Simulation summary

[r²SCAN, harmonic] niobium nickel boride NbNiB₂ in #62: lowest optical phonon at Γ (negative if imaginary) by r2SCAN = 142 cm⁻¹, highest phonon at Γ without the LO shift by r2SCAN = 737 cm⁻¹, lowest phonon among the waves that double the cell (negative if imaginary) by r2SCAN = 87 cm⁻¹, most imaginary phonon (negative, or 0 if there is none) by r2SCAN = 0 cm⁻¹, top of the phonon spectrum by r2SCAN = 753 cm⁻¹, mean phonon frequency by r2SCAN = 404 cm⁻¹
[HSE06] AlCdSbTe in #160: net moment = 0.0 μB/atom
[r2SCAN] CaMnSe2 in P3m1: energy of formation = -1.5 eV/atom
[r2SCAN] Mo₂SrTeO₉ in #4: volume = 14 Å³/atom
[r2SCAN] zirconium selenide Zr₃Se₄ in #65: density = 6.24 g/cm³, energy above competing phases = 89 meV/atom, cohesive energy = 5.37 eV/atom, states at Fermi level = 0.56 per eV per atom
[r²SCAN+U] strontium copper oxide SrCu₂O₃ in #65: density = 5.50 g/cm³, energy above competing phases = 10 meV/atom
[r²SCAN+rVV10] Na₄P₄O₁₂·4H₂O in #2: net moment = 0.0 μB/atom
[r²SCAN+rVV10] magnesium mercury zinc selenide Mg₂HgZn₂Se₅ in #119: bulk modulus = 57 GPa